Simulation summary

formula & space group & case & functional & result \\
\hline
rhombohedral Lu6WO12 & R-3 & - & r2SCAN+D3(BJ) & highest zone-centre vibration of the computed cell 812.2 cm⁻¹ \\
Cs2BrIF2 & I4mm & - & r²SCAN & highest zone-centre vibration of the computed cell 263.4 cm⁻¹ \\
tetragonal MgCd2HgTe4 & P-42m & - & MACE-MPA-0 (machine-learned potential) & highest zone-centre vibration of the computed cell 216.4 cm⁻¹; energy of mixing from MgCd3Te4 and MgHg3Te4 in the P-43m structure 0.491 meV/atom \\
trigonal SbSeBr & P3m1 & - & LDA & highest zone-centre vibration of the computed cell 217.9 cm⁻¹ \\
orthorhombic SrMg2Cu2 & Fmmm & - & PET-OMat-S (machine-learned potential) & highest zone-centre vibration of the computed cell 251.2 cm⁻¹ \\
tetragonal CdSiN2 & I-42d & - & MACE-MPA-0+D3(BJ) (machine-learned potential) & highest zone-centre vibration of the computed cell 854.0 cm⁻¹ \\
zinc-blende SnSi & - & - & r²SCAN & highest zone-centre vibration of the computed cell 350.0 cm⁻¹; energy of mixing from Si and Sn in the Fd-3m structure 148.1 meV/atom \\
ZnO & F-43m & - & PET-OMat-S (machine-learned potential) & highest zone-centre vibration of the computed cell 516.4 cm⁻¹ \\
orthorhombic Li3RhO4 & Cmmm & (010) biaxial strain, ε = -2% & r²SCAN & highest zone-centre vibration of the computed cell 682.0 cm⁻¹; largest spin moment on one atom 0.916 μB; energy relative to the unstrained cell 4.297 meV/atom; mean in-plane stress, positive in tension -4.112 GPa \\
tetragonal Cu2InGaSe4 & I-4 & - & r²SCAN & highest zone-centre vibration of the computed cell 308.9 cm⁻¹; energy of mixing from CuInSe2 and CuGaSe2 in the I-42m structure -4.846 meV/atom \\
NiCu2 & Cmcm & on the lattice of TiCu2 & GGA-PBEsol & highest zone-centre vibration of the computed cell 178.3 cm⁻¹ \\
tetragonal K2OsO2Br4 & I4/mmm & - & r²SCAN & highest zone-centre vibration of the computed cell 959.6 cm⁻¹ \\
tetragonal LaNiGe3 & I4mm & - & MACE-MPA-0 (machine-learned potential) & highest zone-centre vibration of the computed cell 234.1 cm⁻¹ \\
orthorhombic CdO & Pnma & with the lattice vectors of HgO & HSE06+D3(BJ) & highest zone-centre vibration of the computed cell 573.5 cm⁻¹ \\
triclinic ZnCdAs2P2 & P1 & - & GGA-PBEsol & highest zone-centre vibration of the computed cell 372.9 cm⁻¹; energy of mixing from CdAsP and ZnAsP in the I212121 structure -2.190 meV/atom \\
Al2S2IBr & P1 & - & r2SCAN+D3(BJ) & highest zone-centre vibration of the computed cell 492.6 cm⁻¹ \\
orthorhombic CsLi3Cl4 & Cmmm & - & r²SCAN & highest zone-centre vibration of the computed cell 308.6 cm⁻¹ \\
orthorhombic W2Se3Te & Imm2 & - & r2SCAN+rVV10 & highest zone-centre vibration of the computed cell 303.4 cm⁻¹ \\
orthorhombic Ag2CdSiS2Te2 & Fmm2 & - & HSE & highest zone-centre vibration of the computed cell 469.7 cm⁻¹ \\
tetragonal Tl2TaSI5 & I4mm & - & r²SCAN & highest zone-centre vibration of the computed cell 482.5 cm⁻¹ \\
monoclinic Li6YLuAs4 & C2/m & - & HSE & highest zone-centre vibration of the computed cell 468.2 cm⁻¹; energy of mixing from Li3YAs2 and Li3LuAs2 in the P-3m1 structure 0.686 meV/atom \\
orthorhombic InAl2PSb2 & Imm2 & - & r²SCAN & highest zone-centre vibration of the computed cell 421.4 cm⁻¹ \\
orthorhombic TiTaMnRu & Cmm2 & - & PET-OMat-S (machine-learned potential) & highest zone-centre vibration of the computed cell 318.9 cm⁻¹ \\
powellite (CaMoO4) & - & - & r²SCAN & highest zone-centre vibration of the computed cell 894.8 cm⁻¹ \\
triclinic Cu2ZnGeTe2Se2 & P1 & - & r²SCAN & highest zone-centre vibration of the computed cell 238.0 cm⁻¹; energy of mixing from Cu2ZnGeTe4 and Cu2ZnGeSe4 in the I-4 structure 12.71 meV/atom \\
rhombohedral Cs2KInCl6 & R-3 & - & Hartree-Fock & highest zone-centre vibration of the computed cell 286.7 cm⁻¹ \\
cubic CdSc2O4 & Fd-3m & - & r²SCAN & highest zone-centre vibration of the computed cell 639.4 cm⁻¹ \\
monoclinic In2AlGaS4 & C2 & - & r²SCAN & highest zone-centre vibration of the computed cell 471.0 cm⁻¹ \\
monoclinic HgCd2TeSe2 & Cm & - & r²SCAN & highest zone-centre vibration of the computed cell 184.8 cm⁻¹ \\
tetragonal In4Ge2TeS & I-4 & - & r²SCAN & highest zone-centre vibration of the computed cell 244.1 cm⁻¹; energy of mixing from In2GeTe and In2GeS in the I-42d structure 16.79 meV/atom \\
tetragonal Al4N2PAs & I-4 & - & r²SCAN & highest zone-centre vibration of the computed cell 613.8 cm⁻¹ \\
trigonal Cs3NaW2O8 & P-3m1 & - & r²SCAN & highest zone-centre vibration of the computed cell 939.1 cm⁻¹ \\